face-centered cubic Pd was studied in HSE06+D3, where its Pd spin moment equals 0.52 μB.